InHF2 (space group P4/mmm) (+3% biaxial strain in the (001) plane) was studied in PBEsol, where its atomic volume equals 17.2 Å³/atom.
Within PBEsol, Ruddlesden-Popper ZrSr2O4 (space group I4/mmm, tetragonal) (under biaxial strain of -4.5% in the (001) plane) is found to have a theoretical band gap Eg of 3.66 eV.
Within PBEsol, CdZnC4N4S4 (space group I-4) (+2.4% biaxial strain in the (001) plane, other dimensions held) is found to have an average nearest-neighbour interatomic distance of 1.460 Å, a shortest center-to-vertex distance in the C coordination polyhedron of 1.175 Å and a longest center-to-vertex distance in the C coordination polyhedron of 1.175 Å.
Mn4Co3CaO12 (space group Im-3, cubic) was studied in PBE+U, where its magnetic moment per atom equals 1.05 μ_B/atom.
CuCo (space group Pm-3m, cubic) (at 10 GPa) was studied in MACE-MPA-0 (machine-learned potential), where its ΔH relative to Cmmm equals 104.0 meV per atom.
Within PBEsol, CsRbH2 (space group P4/mmm) is found to have a minimum optical phonon frequency ω_min at the Γ point (imaginary modes negative) of 29.46 cm-1, a mean electronic dielectric constant ε∞ of 3.719, a n∞ (orientational average) of 1.928 and a refractive index difference ne − no of -0.010.
BeAu4O6 (space group R-3m) was studied in PBE, where its atomic volume equals 15.3 Å³/atom.
MnCd2O4 (space group Fmmm, orthorhombic) (at 2.5 GPa) was studied in LDA, where its largest atomic spin magnetic moment equals 2.582 μB.